bixbyite In2O3 (Ia-3), Si on In's site next to Zn on In's site, charge +1, spin 1/2, on the In site with 6 O at a mean 2.19 Å and the In site with 6 O at a mean 2.19 Å, about C1 symmetry, nucleus: Zn with 5 O at 2.03 to 2.21 Å, part of the defect, 4.54 Å from the atom with the most spin / HSE06 (remark: a lower, rearranged state exists) / eQV_zz/h (⁶⁷Zn) -16.4 MHz / quadrupolar asymmetry parameter η_Q 0.64 / Voronoi spin population of the atom 0.000 electrons
wurtzite ZnO (P63mc), Li on Zn's site next to a vacancy of Zn, charge -1, spin 1, about C1 symmetry, nucleus: Zn with 4 O at 1.93 to 2.01 Å, 3.97 Å from the atom with the most spin / HSE06 / eQV_zz/h (⁶⁷Zn) 16.6 MHz / quadrupolar asymmetry parameter η_Q 0.03 / Voronoi spin population of the atom 0.007 electrons / local s-channel spin population (PAW-sphere projection) -0.005 electrons / PAW-sphere p spin population of the atom -0.006 electrons / integrated d spin density inside the atomic PAW sphere 0.018 electrons
β-Ga2O3 (C2/m), Zn on Ga's site next to interstitial H, charge +1, spin 1/2, on the Ga site with 4 O at a mean 1.84 Å, about C1 symmetry, nucleus: Zn with 4 O at 1.84 to 2.04 Å, part of the defect, 2.01 Å from the atom with the most spin / DD-PBE0 on HSE06 geometries / eQV_zz/h (⁶⁷Zn) -37.5 MHz / Voronoi spin population of the atom 0.003 electrons
3C-SiC (F-43m), Zn on Si's site, 3C polytype, charge +1, spin 3/2, about Td symmetry, nucleus: Zn with 4 C at 2.07 Å, part of the defect, 2.07 Å from the atom with the most spin / HSE06 / eQV_zz/h (⁶⁷Zn) 0.00 MHz / Voronoi spin population of the atom 0.229 electrons / local s-channel spin population (PAW-sphere projection) -0.028 electrons / PAW-sphere p spin population of the atom 0.180 electrons / integrated d spin density inside the atomic PAW sphere 0.075 electrons